Computed values

At the HSE06+D3 level, C₄H₁₂Br₄FeAs in #216 ([001], [110] shear strain component = +3%) (remark: doubtful) shows a hole mass (harmonic mean over directions) of 1.564 m_e.
According to SOGGA11, C₁₀H₆O₆ in #15 (at 4.5 gigapascals) has a hole mass (harmonic mean over directions) of 2.140 m_e.